DFT results

r²SCAN predicts that VCr₂Ir₃ in Cmmm, #65 has a net magnetic moment of 0.00 μB/atom.

r²SCAN predicts that FeRh₄Pt₅ in Pmmm, #47 has a states at the Fermi level of 1.39 per eV per atom.